| Compound | Symmetry | Theory | Result |
|---|---|---|---|
| SrCaY2In4 | R-3m, no. 166 | r2SCAN | 450 nm reflectance 65 %; 550 nm reflectance 64 %; 633 nm reflectance 59 %; 650 nm reflectance 58 % |
| Sr3Ir4Ge4 | Immm, no. 71 | r2SCAN | L* value 78; CIELAB red-green coordinate a* -1; b* 5; CIELAB chroma 5 |
| Sr3Cu2IrO9 | P-3m1 | r2SCAN | average atomic basin volume of strontium from Bader analysis 15.5 Å3; average atomic basin volume of copper from Bader analysis 7.3 Å3; average atomic basin volume of iridium from Bader analysis 10.1 Å3; average atomic basin volume of oxygen from Bader analysis 11.8 Å3 |
| NbPd6Au | P4/mmm, no. 123 | r2SCAN | shear modulus 68.8 GPa; elastic modulus 184 GPa; lateral contraction ratio ν 0.34; mass density 12.5 g/cm^3; B 189 GPa; universal anisotropy index (5G_V/GR + KV/KR − 6) 0.75 |